Computed values

Crystal, Symmetry, Theory, a* − b*
Ta3AlC2, P63/mmc, DFT-r2SCAN, -6.7
Zr3NbC4, R-3m, DFT-r2SCAN, -0.4
tetragonal La2ZnBi4, P-4m2, DFT-r2SCAN, 3.5
Nb3Bi, Pm-3n, DFT-r2SCAN, -5.1
Ti2V2C3, R-3m, DFT-r2SCAN, -3.3
Cr5Se6S2, P-3m1, DFT-r2SCAN, -2.9
W3B, Cmcm, DFT-r2SCAN, -1.9
orthorhombic ScMg3Pt4, Pmma, DFT-r2SCAN, -8.7
Ti8C4N3, C2/m, DFT-r2SCAN, -3.6
orthorhombic Ti3MoGa2, Cmmm, DFT-r2SCAN, -2.7
monoclinic Co3Ni5, P2/m, DFT-r2SCAN, 1.2
tetragonal LaMnSi, P4/nmm, DFT-r2SCAN, -2.7
HoMgSn, I4/mmm, DFT-r2SCAN, -5.7
tetragonal Ta2Mn, I4/mmm, DFT-r2SCAN, 1.4
tetragonal Ti5In2Sn, I4/mmm, DFT-r2SCAN, -3.6
monoclinic Ti2V3C4, C2/m, DFT-r2SCAN, -1.2
monoclinic Bi4Sb3Te, Pm, r²SCAN+rVV10, 0.4
AuCu3-type ThSn3, -, r²SCAN+rVV10, -2.9
orthorhombic Co3AlSi5, Imm2, DFT-r2SCAN, 10.3
FeCo2, P4/mmm, DFT-r2SCAN, 3.6
PrPdGeSi, Cmcm, DFT-r2SCAN, -1.8
monoclinic BaCu2Sn2, C2/m, r²SCAN+rVV10, -4.9
rhombohedral RbSn2Sb2, R-3m, r²SCAN+rVV10, 13.6